formula; symmetry; case; functional; remark; formation enthalpy [eV atom⁻¹]
ScGa2; P6/mmm; -; revTPSS; -; -0.65
Cu2Ge; Pnma; -; TM; doubtful: it includes the strain energy of another functional's geometry; -0.01
LiSbSe2; R-3m; -; DFT-LDA; -; -0.65
Ca2Al2S2Se3; P-3m1; -; PET-OMAD-S (machine-learned potential); doubtful: it includes the strain energy of another functional's geometry; -1.41
ordered Mg0.25Hg0.5Zn0.25Te; Pmm2; -; GGA-PBEsol; -; -0.36
ordered Hg0.75Cd0.25S; Amm2; -; SOGGA11; -; -0.28
Co3RuNi4; P4/mmm; -; r2SCAN meta-GGA; -; 0.05
Hf2VTe6; C2/m; -; optB88-vdW; -; -0.64
Y2TiCoSi2; P-4m2; -; GGA-PBEsol; -; -0.71
TaMoCo3Cu; R3m; -; MACE-MPA-0 (machine-learned potential); -; 0.01
FeCo2Ga3; P4/mmm; -; r2SCAN meta-GGA; doubtful: it relaxed to a cell whose proportions differ from the given one's by over 8%; -0.12
Ni2SnSb; P-6m2; -; DFT-LDA; doubtful: it includes the strain energy of another functional's geometry; -0.34
WCo2Al3; P4/mmm; -; r2SCAN meta-GGA; -; -0.34
SrW2Se6; C2/m; -; GGA-PBEsol; -; -0.58
Rb2NbSeCl5; I4mm; -; GGA-PBEsol; -; -1.56
Pb2Cd3SnS6; P3m1; -; DFT-LDA; -; -0.59
C20H28Se4; P-1; -; DFT-LDA; doubtful: it includes the strain energy of another functional's geometry; -0.02
SnGe2C; P3m1; -; vdW-DF2; doubtful: it includes the strain energy of another functional's geometry; 1.12
Ca6IrO; P-31m; -; GGA-PBEsol; -; -0.68
FePtF6; P-31c; -; r2SCAN meta-GGA; -; -1.92
SnSi2O6; C222; C222 order with 33% unlike pairs; SCAN; doubtful: it includes the strain energy of another functional's geometry; -2.49
NiO2; I41/amd; -; RPA@r2SCAN; -; -0.45
CuTa2O6; P-421m; -; SevenNet-l3i5 (machine-learned potential); -; -2.28
ordered Cd0.5Hg0.25Zn0.25S; Cm; -; SevenNet-0 (machine-learned potential); -; -0.54